| formula | space group | system | method | remark | result | measured |
|---|---|---|---|---|---|---|
| Sn3Si5 | P-43m | - | r²SCAN | - | VRH shear modulus G 46.97 GPa; E_Hill 115.4 GPa; elastic stiffness coefficient c11 117.0 GPa; elastic stiffness coefficient c12 47.56 GPa; elastic stiffness coefficient c44 57.53 GPa | - |
| MgZnSn2O6 | R3 | - | rigid-ion Morse (force field) | - | VRH shear modulus G 64.33 GPa; E_Hill 168.8 GPa; elastic stiffness coefficient c11 288.3 GPa; elastic stiffness coefficient c12 115.1 GPa; elastic stiffness coefficient c13 81.45 GPa; elastic stiffness coefficient c33 228.0 GPa | - |
| SnSi2Ge3 | Imm2 | - | GFN1-xTB (tight binding) | - | VRH shear modulus G 33.68 GPa; E_Hill 87.85 GPa; Poisson's ratio νH in the Hill approximation 0.304; HV (empirical estimate) 5.085 GPa; speed of sound (longitudinal, polycrystalline) 5.187 km s⁻¹; polycrystalline transverse sound velocity 2.751 km s⁻¹ | - |
| PdP2 | C2/c | on the lattice of NiP2 | GGA-PBEsol | doubtful | VRH shear modulus G 61.40 GPa; E_Hill 168.5 GPa; Poisson's ratio νH in the Hill approximation 0.372; speed of sound (longitudinal, polycrystalline) 6.777 km s⁻¹; polycrystalline transverse sound velocity 3.059 km s⁻¹; Debye temperature from elastic wave velocities 424.1 K | - |
| Bi2RuFeO6 | R3 | - | SevenNet-l3i5 (machine-learned potential) | - | VRH shear modulus G 37.26 GPa; E_Hill 99.98 GPa; elastic stiffness coefficient c11 193.7 GPa; elastic stiffness coefficient c12 121.0 GPa; elastic stiffness coefficient c13 76.83 GPa; elastic stiffness coefficient c33 100.3 GPa | - |
| TiWCo6 | P4/mmm | - | EAM (force field) | - | VRH shear modulus G 42.23 GPa; E_Hill 117.0 GPa; elastic stiffness coefficient c11 175.8 GPa; elastic stiffness coefficient c12 163.4 GPa; elastic stiffness coefficient c13 165.0 GPa; elastic stiffness coefficient c33 197.7 GPa | - |
| ordered NiGe0.4Si0.6 | P4/mmm | - | SevenNet-0 (machine-learned potential) | doubtful: it relaxed to a cell whose proportions differ from the given one's by over 8% | VRH shear modulus G 8.93 GPa; E_Hill 26.29 GPa; elastic stiffness coefficient c11 186.1 GPa; elastic stiffness coefficient c12 173.5 GPa; elastic stiffness coefficient c13 140.7 GPa; elastic stiffness coefficient c33 144.8 GPa | - |
| CdGeAs2 | Amm2 | - | SevenNet-l3i5 (machine-learned potential) | - | VRH shear modulus G 11.42 GPa; E_Hill 31.66 GPa; largest normal-mode wavenumber at the simulation cell's Brillouin-zone center 234.5 cm^-1; energy relative to the ordered I-42d structure 66.93 meV per atom | CdGeAs2 (I-42d): shear modulus = 28 GPa, Young's modulus = 74 GPa |
| ordered Ga0.75Al0.25N | P3m1 | - | GGA-PBE | - | VRH shear modulus G 108.2 GPa; E_Hill 269.7 GPa; elastic stiffness coefficient c11 335.8 GPa; elastic stiffness coefficient c12 115.5 GPa; elastic stiffness coefficient c13 82.25 GPa | - |
| LaLuO3 | P3m1 | - | DFT-LDA | - | VRH shear modulus G 36.41 GPa; E_Hill 101.0 GPa; elastic stiffness coefficient c11 241.5 GPa; elastic stiffness coefficient c12 171.6 GPa; elastic stiffness coefficient c13 102.0 GPa | - |
| ordered GaAs0.75Sb0.25 | Amm2 | - | GGA-PBEsol | doubtful | VRH shear modulus G 37.75 GPa; E_Hill 94.58 GPa; Poisson's ratio νH in the Hill approximation 0.253; HV (empirical estimate) 5.700 GPa; speed of sound (longitudinal, polycrystalline) 4.607 km s⁻¹; polycrystalline transverse sound velocity 2.650 km s⁻¹ | - |
| hexagonal La2O3 | P-3m1 | - | AM05 | - | VRH shear modulus G 49.64 GPa; E_Hill 130.9 GPa; elastic stiffness coefficient c11 217.0 GPa; elastic stiffness coefficient c12 119.2 GPa; elastic stiffness coefficient c13 82.68 GPa | - |